* Co(0001) (clean surface), ordered monolayer of the phosphonic acid C4H11O3P (R-PO(OH)2 → RPO3H* + ½ H2, R = butyl), 3.81 molecules per nm², 1 per cell: BEEF-vdW on rev-vdW-DF2 geometries (remark: not checked against measurements; uncertain by about 0.2 μB) spin moment change Δm_s of the FM slab on coating 0.1 μB per molecule